Computed values

When gaseous MnCp(CO)(N2) (name: carbonyl(cyclopentadienyl)(dinitrogen)manganese) is calculated with ωB97X-D3(BJ) (remark: a ground state's spin is unsure), the unpaired spin population on the carbon monoxide ligand from Hirshfeld analysis is -0.04 and the Hirshfeld spin population on the dinitrogen ligand is 0.06.